At the LDA level, MgCd$_2$S$_2$Te (#156) shows a volume of 26.0 Å³/atom.
At the HSE06 level, CaScCu2Ge2 (P-3m1) shows a volume of 18.5 Å³/atom.
According to r²SCAN, B$_5$PAsSb$_3$ (#160) has a volume of 15.9 Å³/atom.
According to r2SCAN+SOC, Bi$_2$SrS$_6$ (#162) (-1% uniaxial strain along [1-100]) has a volume of 28.1 Å³/atom.